DFT results

Hf2W (C2/m); DFT (r2SCAN); computed electronic band gap 0.0 eV